RPBE ΔSCF on r²SCAN+rVV10 geometries run on TiSi₂(001) (Strukturbericht C54, clean surface), surface Ti atom (bonded to 8 Si, and to Cl of the adsorbate; level with the adsorbate-free surface's top heavy atom; one of 2 alike) beside reacted TaCl5 (split into Cl4Ta (on Si and Ti) and Cl (on Ti)), coverage 0.64 per nm² (remark: its lab check passed, but had no case like this; the thin slab distorts; the surface is metastable, as it has a lower form; other products may be lower) finished: Ti 2p3/2 BE shift from the substrate signal = 0.55 eV
PBEsol ΔSCF on r²SCAN+rVV10 geometries run on bare TiN(100), surface Ti atom (bonded to 5 N, and to C of the adsorbate; 0.1 Å below the adsorbate-free surface's top heavy atom; one of 2 alike) beside the adsorbed product of the step RuCp2 → Ru(C5H5)* + C5H5*, coverage 0.86 per nm² (remark: its lab check passed, but had no case like this; the product may have lower forms) finished: Ti 2p3/2 BE shift from the substrate signal = 0.15 eV